First-principles data

Formula & Case & Functional & Remark & Result \\
\hline
Cl/Si$_{0.5}$Ge$_{0.5}$(100)-(2×1) at a coverage of 1 Cl per dimer atom & one impact of a neutral 50 eV Ar atom, incident at 55° from the normal, on a line that passes 1.64 Å from Cl 2.0 Å above the top and 1.44 Å from Cl 1.9 Å above the top, slab at 0 K & DFT-r2SCAN & not checked against measurements; a longer run might end differently; one trajectory, not a mean & lasting energy change (of the relaxed slab and whatever left it, at rest, over the untouched slab and the free projectile) 2.28 eV \\
amorphous SiO$_2$ slab bearing 1.4 free OH groups per square nanometer & one impact of a neutral 5 eV Cl atom, incidence along the surface normal, lateral distance 0.34 Å to the O atom 0.6 Å below the top and 1.46 Å to the Si atom 1.2 Å below the top, slab temperature 0 K & PBEsol on r2SCAN geometries & not checked against measurements; one trajectory, not a mean; a learned potential made the glass & lasting energy change (of the relaxed slab holding the Cl and whatever left it, at rest, over the untouched slab and the free projectile) -0.61 eV \\
initially bare monoclinic HfO2(-111), after adding 10.7 HF per nm² & one impact of a neutral 25 eV Ar atom, incident along the normal, on a line that passes 1.26 Å from H 0.3 Å below the top and 1.79 Å from F 0.2 Å below the top, slab at 0 K & r2SCAN+rVV10 on r2SCAN geometries & not checked against measurements; a longer run might end differently; one trajectory, not a mean & lasting energy change (of the relaxed slab and whatever left it, at rest, over the untouched slab and the free projectile) 3.83 eV \\
(100) surface of silicon, initially bare with p(2×2) buckled dimers, after addition of 13.5 fluorine atoms per square nanometer & one impact of a neutral 25 eV Cl atom, impinging along the normal, aimed 0.1 Å from the highest Si, with the line 1.30 Å from an F atom 0.8 Å over the top and 1.50 Å from an F atom 0.6 Å over the top, surface at 0 K & DFT-r2SCAN & not checked against measurements; one trajectory, not a mean & lasting energy change (of the relaxed slab holding the Cl and whatever left it, at rest, over the untouched slab and the free projectile) 0.23 eV \\
NH$_2$/NH-terminated β-Si$_3$N$_4$(0001) (6.0 and 6.0 nm⁻², respectively) & one impact of a neutral 50 eV Ar atom, incident along the normal, aimed at a point 0.1 Å from the highest Si atom, on a line that passes 0.52 Å from H 0.9 Å above the top and 0.98 Å from N at the top, slab at 0 K & RPBE on r2SCAN geometries & not checked against measurements; a longer run might end differently; one trajectory, not a mean & lasting energy change (of the relaxed slab and whatever left it, at rest, over the untouched slab and the free projectile) 4.93 eV \\
bare Al(111) & one impact of a neutral 25 eV Ar atom, incident along the normal, aimed at a point 0.1 Å from the highest Al atom, on a line that passes 0.10 Å from Al at the top and 1.54 Å from Al 2.5 Å below the top, slab at 0 K & RPBE on r2SCAN geometries & not checked against measurements; one trajectory, not a mean & lasting energy change (of the relaxed slab and whatever left it, at rest, over the untouched slab and the free projectile) 2.21 eV \\